Calculated properties

crystal	symmetry	system	method	remark	result
cubic elemental silicon	No. 227	cleavage along a (110) plane doped with Ge at Si sites, 1.19 Ge per nm² or 1 per 4 primitive cells of the plane, neutral cell, cut between atomic planes 1.92 Å apart, with Ge in the crystal before cleaving	r2SCAN	-	Bader charge of Ge -0.41 e; shortest Ge-Si distance 2.393 Å; expansion normal to the sheet 0.01 Å
Ti + Ir system (two neutral atoms in free space)	-	lowest electronic state found	scalar-relativistic r2SCAN	-	energy of the next electron configuration found above the lowest (1.6 Å apart) 0.55 eV
a free-standing (001) film of 6 cation layers cut from tetragonal (P42/nmc) ZrO2	-	indexed on a 3.6 × 3.6 × 5.2 Å cell, with 2 HCl taken up on each face per 26 Å² cell	PBEsol on r2SCAN+rVV10 geometries	not checked against measurements; sensitive to the arrangement of H	magnitude of the difference between its faces' vacuum levels 0.00 eV
interfacial O in the Mo(110)/Ti-TiN(111) coincidence interface (Ti-terminated TiN)	-	one solute atom per 0.98 nm², matched at 14:13 surface cells, rotated by 0.8°, TiN strained by 0.2% and -2.7%	r2SCAN	not checked against measurements; an idealized interface, with no sites tried inside the TiN	free-surface segregation energy from an interstitial site in bulk Mo (negative if bound) (solute on the Mo fracture surface) -4.16 eV
amorphous In-Ga-Zn oxide (In:Ga:Zn = 1:1:4)	-	O atom (bonded to 1 In, 1 Ga and 2 Zn; 3.90 Å from the defect) at an O vacancy holding two H (charge 0; as two H on metals; the missing O was bonded to 2 Ga and 1 Zn; nearest metals Zn at 1.9 Å, Ga at 1.9 Å, Ga at 2.1 Å, Ga at 3.0 Å and Ga at 3.1 Å)	HSE06 on r2SCAN geometries	such values missed their lab check; a learned potential made the glass; includes a lasting rearrangement of the glass	quadrupole coupling C_Q of ¹⁷O -1.63 MHz
the reaction Ti(CH3CH(CH3)O)3(NH3)* → Ti(CH3CH(CH3)O)2(NH3)* + CH3CH(CH3)O* on N/Ti-terminated TiN(100)	-	-	rev-vdW-DF2	-	Ti-O distance in the transition state (breaking bond) 3.44 Å; magnitude of the transition state's imaginary frequency (rigid slab) 64 cm-1; net Bader charge on the adsorbate in the transition state -0.65 e; zero-point correction to the forward barrier -0.04 eV
gas-phase abstraction TS connecting the reactants Al(C2H5)3 + OH to the products Al(CH3CH)(C2H5)2 + H2O	-	doublet path	ωB97X-D3(BJ)	-	C-H distance (breaking bond) 1.46 Å; C-H Mayer bond order (breaking bond) 0.40; O-H distance (forming bond) 1.21 Å; O-H Mayer bond order (forming bond) 0.47
CHNH(a) → HCN(a) + H(a) on the Ru(10-11) facet	-	-	non-spin-polarized r2SCAN+rVV10//rev-vdW-DF2	the same calculation in rev-vdW-DF2 missed its lab check; these minima needn't be the lowest	forward barrier from the local minimum just before the transition state 1.175 eV; reverse barrier from the local minimum just after the transition state 1.091 eV
amorphous InGaZnO4 with a low mass density of 5.53 g cm⁻³	-	In atom (neighbours O at 2.06, 2.09, 2.30, 2.35 and 2.38 Å; H at 1.92 Å; nearest metal Zn at 3.14 Å; 1.92 Å from the defect) at an O vacancy holding two H (charge +2; as one H on metal and a hydroxyl; the missing O was bonded to 2 In and 1 Zn; nearest metals In at 2.1 Å, In at 2.1 Å, Zn at 2.6 Å, Zn at 3.6 Å and Zn at 3.6 Å)	LAK ΔSCF on r2SCAN geometries	not checked against measurements; a learned potential made the glass; without the cell's charged background, about 0.2 eV higher per unit of positive charge	core-level In 3d binding-energy shift (relative to its element's mean in the defect-free film) 0.20 eV
zinc monoxide	-	Se_O, neutral, averaged over directions	r2SCAN + T-matrix and Boltzmann transport	this method missed its lab check	lattice thermal conductivity at 300 K (1e17 defects/cm³) 48.0 W/(m K); lattice thermal conductivity at 300 K (1e18 defects/cm³) 47.6 W/(m K); lattice thermal conductivity at 300 K (1e19 defects/cm³) 44.1 W/(m K); lattice thermal conductivity at 300 K (1e20 defects/cm³) 31.5 W/(m K); lattice thermal conductivity at 300 K (1e21 defects/cm³) 14.6 W/(m K)
hydrogenated amorphous silicon carbonitride (a-SiCN:H, 39 at.% H, Si36N22C28H54 cell)	-	reaction Si-N + H2O → Si-OH + H-N of one molecule with one Si-N bond, at one 1.72 Å bond picked as typical, with the attacked Si bonded to 4 N, and the leaving N to 3 Si at angles of 120° and 127° to the bond	PBE0-D3(BJ) on r2SCAN+rVV10 geometries	the same calculation in r2SCAN+rVV10 missed its lab check on reaction energies; the glass is a bond-switching model; other bonds change too; the attacked bond doesn't fully break	reaction energy (from the free gas and the empty glass, negative if favourable) 0.99 eV
SiF4 adsorbed on Si-terminated ZrSi2(021) (axes c < a < b)	-	-	r2SCAN+rVV10//rev-vdW-DF2	the same calculation in rev-vdW-DF2 missed its lab check	adsorption energy (negative if bound) -0.25 eV; formation energy (against HF(g), SiH4(g) and H2(g)) -5.78 eV